## tetragonal TiAlN₂(001) [rock salt (100)]/trigonal CaMg₂N₂(0001) stack
r2SCAN+rVV10 results
shortest interatomic distance across the interface: 2.03 Å
interface dipole potential step ΔV: 1.84 eV

## hexagonal Nb₂AlC(0001)/monoclinic TaON(100) stack
r2SCAN+rVV10 results
shortest interatomic distance across the interface: 2.14 Å
interface dipole potential step ΔV: -0.04 eV